| crystal | case | functional | remark | +1/0 trap level above the valence band edge of amorphous ZrO<sub>2</sub> [eV] | (+1/0) charge transition level below the CBM of amorphous ZrO<sub>2</sub> [eV] | +1/0 trap level above the valence band edge of amorphous Al<sub>2</sub>O<sub>3</sub> [eV] | (+1/0) charge transition level below the CBM of amorphous Al<sub>2</sub>O<sub>3</sub> [eV] |
|---|---|---|---|---|---|---|---|
| V_O defect in the interface region of a-ZrO<sub>2</sub> on a-Al<sub>2</sub>O<sub>3</sub> | at a depth of 0.5 Å in amorphous Al<sub>2</sub>O<sub>3</sub> from interface 2, with 2 Al and 1 Zr nearest neighbors | HSE06 | one site in one model; this method missed its lab check | 3.12 | 1.94 | 2.74 | 2.70 |